Na2CuPdCl6 (P21/m)
functional: r2SCAN+rVV10
volume: 23.4 Å³ per atom

Ca2CdAsP (Cmc2_1), gap: HSE06, wavelength: 589, thickness: 500
functional: r2SCAN with independent particles and HSE06's gap, at 589 nm
refractive index at 589 nm: 3.58
birefringence at 589 nm: 0.281

Li2USe2 (I4/mmm)
functional: DFT-PBE
volume: 18.9 Å³ per atom

Ni6Zn2CN (P4/mmm)
functional: DFT-r2SCAN
bulk modulus: 215 GPa

sodium orthosilicate (Na4SiO4) (I-4)
functional: DFT-r2SCAN
net moment: 0.00 μB per atom

Fe5HfS8 (R-3m)
functional: DFT-r2SCAN
volume: 18.3 Å³ per atom

KNaTiO3 (C2/c)
functional: DFT-r2SCAN
shear modulus: 30.6 GPa
Young's modulus: 80 GPa

Co2IrPd2 (I4/mmm)
functional: DFT-r2SCAN
volume: 13.5 Å³ per atom

Th2NiPt (Amm2)
functional: DFT-r2SCAN
theoretical band gap: 0.00 eV

Ce4ZrO10 (R-3m)
functional: DFT-r2SCAN
net moment: 0.00 μB per atom

Ir3As2P4 (P21/c)
functional: DFT-r2SCAN
bulk modulus: 194 GPa

Li4Ni3GaGe2 (R3m)
functional: DFT-r2SCAN
energy of formation: -0.36 eV per atom

Ni2V5S10 (C2/m)
functional: DFT-r2SCAN
energy of formation: -1.01 eV per atom

cesium bromate (CsBrO3) (R3m)
functional: DFT-PBE
volume: 22.3 Å³ per atom

AuAlS2 (I-42d)
functional: DFT-HSE06
theoretical least direct gap: 1.91 eV

TiVMo2O6 (R3), start: r²SCAN
functional: G0W0@r2SCAN
band gap by G0W0 from r2SCAN: 1.05 eV
least direct gap within one spin by G0W0 from r2SCAN: 1.21 eV
splitting of the conduction edge between the spins by G0W0 from r2SCAN: 0.26 eV
splitting of the valence edge between the spins by G0W0 from r2SCAN: 0.43 eV

K2PdBrF3 (Amm2)
functional: DFT-HSE06
theoretical band gap: 2.48 eV

Mg2GeSiO6 (R3)
functional: DFT-HSE06
theoretical least direct gap: 6.87 eV

CuVF5 (C2/c)
functional: r2SCAN+U
volume: 12.4 Å³ per atom

CsSnIBr2 (P4/mbm)
functional: r2SCAN+rVV10
volume: 40.0 Å³ per atom

Cs4Mn3Br12 (R-3m)
functional: r2SCAN+U
remark: the magnetic order is undecided
largest atomic moment: 4.52 μB
magnetisation: 0.24 T
size of the spin polarisation at Fermi level: 100 %
lead of parallel spins over the best other order: 1 meV per magnetic atom

CsHg2Br5 (P2_1/m)
functional: r2SCAN+rVV10
energy of formation: -0.95 eV per atom

PuAu2Si2 (I4/mmm)
functional: DFT-r2SCAN
largest atomic moment: 5.13 μB
magnetisation: 0.00 T
size of the spin polarisation at Fermi level: 0.0 %

TlYI4 (P2/c)
functional: DFT-r2SCAN
energy of formation: -1.32 eV per atom